DFT (PBEsol) run on MnZn (Pm-3m), (110) surface, 6.2 Å thick finished: work function = 4.8 eV